Computed values

1. freestanding (011)-oriented monoclinic Hf0.5Zr0.5O2 (P21/c) thin film with a thickness of 8 cation layers, Hf and Zr planes interleaved one by one, +3% applied biaxial strain, both faces bare: one-shot HSE06 on r2SCAN+rVV10 orbitals and geometries (remark: not checked against measurements) surface formation energy (mean of both faces, relative to the equally strained crystal) 1.4 J/m^2, total energy referenced to the zero-strain bulk monoclinic phase (space group P21/c) 490.2 meV per cation, bulk energy difference ΔE (equally strained parent crystal minus unstrained monoclinic P21/c) 52.5 meV per cation
2. a free-standing (001) film of 8 cation layers cut from antipolar orthorhombic (Pbca) ZrO2, indexed on a 10.1 × 5.3 × 5.1 Å cell, bare: r2SCAN on r2SCAN+rVV10 geometries (remark: not checked against measurements) surface formation energy (mean of both faces) 1.8 J/m^2, ΔE vs. bulk monoclinic (P21/c) 408.0 meV per cation, E_rel of the parent crystal (reference: bulk monoclinic P21/c) 39.8 meV per cation, magnitude of the vacuum-level offset between the two faces 0.00 eV
3. a free-standing (011) film of 3 cation layers cut from monoclinic (P21/c) HfO2, bare: r2SCAN on r2SCAN+rVV10 geometries (remark: not checked against measurements) surface formation energy (mean of both faces) 1.9 J/m^2, ΔE vs. bulk monoclinic (P21/c) 1439.7 meV per cation, magnitude of the vacuum-level offset between the two faces 0.66 eV